Simulation summary

According to r²SCAN+rVV10, the band of the Si-O stretch of O bonded to Hf and Si (mixed with the symmetric N-C stretch of CH3 bonded to N; the lower in wavenumber of 2 such; one mode per cell) at the reacting site after the step Hf-O-H* + SiH(NMe2)3 → Hf-O-SiH(NMe2)2* + HNMe2 (earlier: HfCl4 binds at O-H and loses Cl as HCl, then H2O replaces the grafted group's Cl with OH, releasing HCl (three times)) on hydroxylated α-cristobalite SiO<sub>2</sub>(101) (single silanols, 4.9 OH/nm²) (A<sub>cell</sub> = 1.6 nm²) (remark: the product may have lower forms) has a mean length of the stretching bonds of 1.622 Å, a Cartesian force constant between the bond's two atoms (along the bond) of 27.0 eV/Å² and a share of the named motion in the band of 55 %.
At the r²SCAN+rVV10 level, the band of the antisymmetric Si-H stretch of SiH2 bonded to two Si (one mode per cell) at the reacting site after the step Si2H6(g) → Si2H5* + H* (at two neighbouring top atoms (bare Si and bare Si)) on H/Si(111) (H-capped everywhere but the reacting site) (A<sub>cell</sub> = 1.2 nm²) (remark: the product may have lower forms) shows a mean length of the stretching bonds of 1.490 Å and a Cartesian force constant between the bond's two atoms (along the bond) of 16.2 eV/Å².
According to rev-vdW-DF2, the band of the symmetric N-H stretch of weakly hydrogen-bonded NH2 bonded to Hf and Si (one mode per cell) at the reacting site after the step N-H* + HfCl4 → N-HfCl3* + HCl on β-Si<sub>3</sub>N<sub>4</sub>(0001) with surface densities of 6.0 nm⁻² for NH<sub>2</sub> and 6.0 nm⁻² for NH (A<sub>cell</sub> = 1.5 nm²) (remark: the product may have lower forms) has a mean length of the stretching bonds of 1.024 Å.
At the PBEsol level, the band of the antisymmetric Hf-O stretch of O bonded to C and two Hf (mixed with the symmetric Hf-O stretch of OH bonded to two Hf; one mode per cell) at the reacting site after the step O-H* + Hf(OMe)4 → O-Hf(OMe)3* + MeOH on hydroxylated (-111)-oriented monoclinic HfO<sub>2</sub> surface with 2.3 × 10¹⁴ terminal and 2.3 × 10¹⁴ bridging OH per cm² (A<sub>cell</sub> = 1.3 nm²) (remark: the product may have lower forms) shows a mean length of the stretching bonds of 2.061 Å.
According to r²SCAN+rVV10, the band of the Ir-O stretch of O bonded to Ir and Mo (one mode per cell) at the reacting site after the step MoOCl4 → MoOCl3* + Cl* on bare Ir(111) (1.0 nm² cell) (remark: the product may have lower forms) has a mean length of the stretching bonds of 2.068 Å and a Cartesian force constant between the bond's two atoms (along the bond) of 6.7 eV/Å².
According to r²SCAN+rVV10, the band of the O-H stretch of OH bonded to two Zn (one mode per cell) at the reacting site before the step O-H* + MoO2Cl2 → O-MoO2Cl* + HCl on a-InGaZnO<sub>4</sub> (6.9 OH/nm²) (A<sub>cell</sub> = 1.2 nm²) (remark: one small patch, and a learned potential made the glass) has a mean length of the stretching bonds of 0.965 Å and a Cartesian force constant between the bond's two atoms (along the bond) of 48.8 eV/Å².
At the r²SCAN+rVV10 level, the band of the symmetric C-H stretch of CH3 bonded to N (one mode per cell) at the reacting site after the step SiMe3(NMe2) → SiMe3* + NMe2* on pristine Mo(110) slab (A<sub>cell</sub> = 1.1 nm²) (remark: the product may have lower forms) shows a mean length of the stretching bonds of 1.103 Å and a Cartesian force constant between the bond's two atoms (along the bond) of 26.4 eV/Å².
At the r²SCAN+rVV10 level, the band of the symmetric C-H stretch of CH3 bonded to N (6 modes per cell) at the reacting site after the step Ti(NMe2)4 → Ti(NMe2)3* + NMe2* on p(2×2)-O on Ru(0001) at a quarter monolayer in hcp hollows (A<sub>cell</sub> = 1.0 nm²) (remark: the product may have lower forms) shows a mean length of the stretching bonds of 1.102 Å and a Cartesian force constant between the bond's two atoms (along the bond) of 27.3 eV/Å².